Calculated properties

We ran r2SCAN+rVV10 on NH$_{3}$ on fluorinated cubic bixbyite In$_{2}$O$_{3}$(111) at 10.1 F nm⁻² (molecular adsorbate, areal density 0.56 nm⁻²) (remark: one of several forms of this termination; a bond of the surface opens) and found that its length of the shortest adsorbate-to-surface N-In bond is 2.20 angstrom, its minimum H-bond length, adsorbate N-H···F (H···acceptor distance) is 1.83 angstrom and its largest Δd(N-H) on adsorption is 0.017 angstrom.